{"compound": "ordered W0.2Mo0.8", "space_group": "C2/m", "method": "GGA-PBE", "density of states N(E) averaged over approximately E_F ± 0.4 eV [states/eV per atom]": 0.626}
{"compound": "TiHf3NbC5", "space_group": "Cm", "method": "optB88-vdW", "density of states N(E) averaged over approximately E_F ± 0.4 eV [states/eV per atom]": 0.220}
{"compound": "Zr2AlC MAX phase", "method": "TPSS", "density of states N(E) averaged over approximately E_F ± 0.4 eV [states/eV per atom]": 0.386}
{"compound": "MoVS2Se2", "space_group": "P3m1", "system": "substitutional Cr on the Mo site (Cr_{Mo}), 1 in 4", "method": "PBE+D3(BJ)", "density of states N(E) averaged over approximately E_F ± 0.4 eV [states/eV per atom]": 0.298, "spin polarization around the Fermi energy [%]": -21.60, "total spin magnetic moment of the cell [μ_B]": 3.151, "highest spin magnetic moment among all atomic sites [μ_B]": 0.738}
{"compound": "SrCuP", "space_group": "P63/mmc", "method": "GGA-PBEsol", "density of states N(E) averaged over approximately E_F ± 0.4 eV [states/eV per atom]": 0.162}
{"compound": "Ti5Te4", "space_group": "I4/m", "method": "GGA-PBE", "density of states N(E) averaged over approximately E_F ± 0.4 eV [states/eV per atom]": 0.867}
{"compound": "FeAu7", "space_group": "I4/mmm", "method": "WC", "density of states N(E) averaged over approximately E_F ± 0.4 eV [states/eV per atom]": 0.681, "highest spin magnetic moment among all atomic sites [μ_B]": 3.214}
{"compound": "Fe4Pt5Ni7", "space_group": "Cmm2", "method": "GGA-PBEsol", "density of states N(E) averaged over approximately E_F ± 0.4 eV [states/eV per atom]": 0.930, "spin polarization around the Fermi energy [%]": -47.27, "highest spin magnetic moment among all atomic sites [μ_B]": 3.047}
{"compound": "metallic rhodium", "system": "neutral vacancy (V_{Rh}), 27-atom cell", "method": "r2SCAN meta-GGA", "density of states N(E) averaged over approximately E_F ± 0.4 eV [states/eV per atom]": 1.408}
{"compound": "TiWN", "space_group": "Cm", "method": "GGA-PBEsol", "density of states N(E) averaged over approximately E_F ± 0.4 eV [states/eV per atom]": 0.389}
{"compound": "SnPtSe4", "space_group": "P-3m1", "system": "neutral antisite Sn on the Se sublattice (Sn_{Se}) (next to 3 Sn), 24-atom cell", "method": "rev-vdW-DF2", "density of states N(E) averaged over approximately E_F ± 0.4 eV [states/eV per atom]": 0.233}
{"compound": "Ti6C5N", "space_group": "P-3m1", "system": "substitutional Hf on the Ti site (Hf_{Ti}) (site 3 of 3), 4.17% Hf", "method": "GGA-PBEsol", "density of states N(E) averaged over approximately E_F ± 0.4 eV [states/eV per atom]": 0.213}
{"compound": "6R-TaS2", "space_group": "R3m", "system": "P substituting for S (site 4 of 4), 1 in 16", "method": "optB88-vdW", "density of states N(E) averaged over approximately E_F ± 0.4 eV [states/eV per atom]": 0.514}
{"compound": "beta-tin elemental silicon", "system": "(001) surface plane, 6.6 Å film", "method": "DFT-LDA", "density of states N(E) averaged over approximately E_F ± 0.4 eV [states/eV per atom]": 0.413}
{"compound": "PdPtPb8", "space_group": "C222", "method": "GGA-PBEsol", "density of states N(E) averaged over approximately E_F ± 0.4 eV [states/eV per atom]": 0.498, "PtPb4–PdPb4 mixing energy (Ccce endmembers as reference) [meV atom⁻¹]": 0.671}
{"compound": "Ag3SbO4", "space_group": "P-43n", "method": "GGA-PBEsol", "density of states N(E) averaged over approximately E_F ± 0.4 eV [states/eV per atom]": 0.398}
{"compound": "TiCrC2", "space_group": "R-3m", "system": "neutral Cr vacancy, 28-atom cell", "method": "r2SCAN+rVV10", "density of states N(E) averaged over approximately E_F ± 0.4 eV [states/eV per atom]": 0.472}
{"compound": "ordered LiGaSi0.5Ge0.5", "space_group": "P-4m2", "system": "neutral antisite Ga on the Si sublattice (Ga_{Si}), 24-atom cell", "method": "GGA-PBEsol", "density of states N(E) averaged over approximately E_F ± 0.4 eV [states/eV per atom]": 0.107}
{"compound": "Au3CuBi2In2Sn", "space_group": "P3m1", "method": "GGA-PBE", "density of states N(E) averaged over approximately E_F ± 0.4 eV [states/eV per atom]": 0.401}
{"compound": "CdSnTe3", "space_group": "R3m", "system": "substitutional Sb on the Sn site (Sb_{Sn}), 14.3% Sb", "method": "GGA-PBE", "density of states N(E) averaged over approximately E_F ± 0.4 eV [states/eV per atom]": 0.593}
{"compound": "ordered W0.125Mo0.875N", "space_group": "P2/m", "system": "substitutional O on the N site (O_{N}) (site 4 of 4), 6.25% O", "method": "GGA-PBE", "density of states N(E) averaged over approximately E_F ± 0.4 eV [states/eV per atom]": 0.474}
{"compound": "ordered PtTe1.75S0.25", "space_group": "P3", "system": "substitutional Bi on the Te site (Bi_{Te}) (site 2 of 3), 1 in 21", "method": "r2SCAN+D3(BJ)", "density of states N(E) averaged over approximately E_F ± 0.4 eV [states/eV per atom]": 0.329}
{"compound": "TiSnTe4", "space_group": "P3m1", "system": "substitutional Al on the Sn site (Al_{Sn}), 1 in 4", "method": "rev-vdW-DF2", "density of states N(E) averaged over approximately E_F ± 0.4 eV [states/eV per atom]": 0.551}
{"compound": "InBP2", "space_group": "P3m1", "system": "neutral P vacancy (4-fold site), 36-atom cell", "method": "r2SCAN+rVV10", "density of states N(E) averaged over approximately E_F ± 0.4 eV [states/eV per atom]": 0.118}